First-principles data

Formula; Space group; Functional; Calculated band gap [eV]
nickel gallium germanide (Ni₄Ga₃Ge); R3; r2SCAN; 0.00
AuAsS; Pca21; an optimally tuned hybrid with spin-orbit coupling; 0.79